Relaxed structures from a DFT study of the reaction MoOCl4* → MoOCl3* + Cl* on Si-terminated tetragonal MoSi2(112) precovered with 6.5 CH3 per nm²

They can include metastable forms and reference structures, such as a clean host or a free molecule. Learned potentials proposed many of the starting structures, and made any amorphous part.

A slab (C8H24Mo24Si60), relaxed in rev-vdW-DF2 with the first 48 atoms held:
116
Lattice="12.8556 0 0 -3.222 9.6417 0 0 0 25" pbc="T T F"
Si 3.178 3.18 6
Si 9.606 3.18 6
Si -0.039 6.394 6
Si 6.389 6.394 6
Si 3.172 9.608 6
Si 9.6 9.608 6
Si 5.609 2.397 6.673
Si 12.036 2.397 6.673
Si 2.392 5.611 6.673
Si 8.82 5.611 6.673
Si -0.825 8.825 6.673
Si 5.603 8.825 6.673
Mo 1.581 1.583 7.321
Mo 8.009 1.583 7.321
Mo 4.793 4.797 7.321
Mo 11.22 4.797 7.321
Mo 1.576 8.011 7.321
Mo 8.004 8.011 7.321
Si 3.982 0.769 7.968
Si 10.41 0.769 7.968
Si 0.765 3.983 7.968
Si 7.193 3.983 7.968
Si 3.977 7.197 7.968
Si 10.404 7.197 7.968
Si 3.196 3.199 8.641
Si 9.624 3.199 8.641
Si -0.02 6.413 8.641
Si 6.407 6.413 8.641
Si 3.191 9.627 8.641
Si 9.619 9.627 8.641
Mo 5.597 2.385 9.289
Mo 12.024 2.385 9.289
Mo 2.38 5.599 9.289
Mo 8.808 5.599 9.289
Mo -0.836 8.813 9.289
Mo 5.591 8.813 9.289
Si 1.57 1.571 9.937
Si 7.997 1.571 9.937
Si 4.781 4.785 9.937
Si 11.209 4.785 9.937
Si 1.564 7.999 9.937
Si 7.992 7.999 9.937
Si 4 0.787 10.609
Si 10.428 0.787 10.609
Si 0.784 4.001 10.609
Si 7.212 4.001 10.609
Si 3.995 7.215 10.609
Si 10.423 7.215 10.609
Mo 9.599 9.627 11.211
Mo 3.198 3.185 11.256
Mo 9.631 3.188 11.284
Mo -0.023 6.419 11.284
Mo 6.409 6.411 11.286
Mo 3.191 9.62 11.26
Si 5.609 2.394 11.856
Si 12.027 2.385 11.937
Si 8.836 5.622 11.878
Si -0.849 8.839 11.888
Si 5.613 8.833 11.898
Si 2.371 5.601 11.992
Si 4.847 4.776 12.518
Si 1.622 1.563 12.6
Si 8.053 8.085 12.615
Si 8.029 1.553 12.672
Si 1.592 8.028 12.734
Si 11.194 4.774 12.8
Mo 0.789 3.956 13.126
Mo 7.22 4.01 13.138
Mo 4.052 7.199 13.133
Mo 10.407 7.253 13.132
Mo 4.014 0.823 13.16
Mo 10.455 0.761 13.255
Si 3.18 3.201 13.824
Si 9.512 3.281 13.84
Si 6.488 6.378 13.843
Si -0.157 6.506 13.804
Si 3.25 9.507 13.844
Si 5.838 2.219 14.301
Si -0.062 1.911 14.433
Si 8.956 5.631 14.543
Si 5.752 8.639 14.519
Si -0.938 8.996 14.476
Si 9.327 9.167 14.506
Si 3.965 5.334 14.739
H 1.03 4.505 15.14
H 10.217 1.106 15.288
C 0.618 5.556 15.257
C 9.833 2.175 15.362
H 1.471 6.144 15.633
H 8.839 2.063 15.825
H -0.161 5.478 16.032
H 10.521 2.674 16.055
C 0.148 2.302 16.312
H 8.169 7.901 16.267
C 8.825 8.778 16.31
C 8.998 5.294 16.434
C 5.473 8.655 16.422
C -0.573 8.91 16.358
H 1.236 2.41 16.465
H 0.516 8.784 16.471
H -0.314 3.263 16.582
C 4.4 4.998 16.562
H 4.436 8.352 16.619
H 4.905 4.028 16.682
H 8.318 4.469 16.692
H 10.025 5.006 16.717
H 8.254 9.588 16.783
H 8.856 0.008 16.865
H 2.368 0.207 16.859
H 6.148 7.95 16.929
H -1.083 8.069 16.852
H 9.684 8.533 16.949
H -0.219 1.531 16.999
H 5.034 5.794 16.977
H 8.729 6.173 17.032
H 3.458 4.971 17.137
